Computed values

SrB₂C₄ (space group Cmcm, orthorhombic)
functional: r²SCAN
net magnetic moment μ: 0.00 μB per atom

LaRuRhP₂ (space group P4/nmm, tetragonal)
functional: r²SCAN
remark: the magnetic order is undecided
net magnetic moment μ: 0.05 μB per atom

SmRhIn (space group P6̄2m, hexagonal)
functional: GGA-PBE
remark: 4f moments left out
net magnetic moment μ: 0.00 μB per atom

LuNiO3 (space group Pnma)
functional: r²SCAN
net magnetic moment μ: 0.20 μB per atom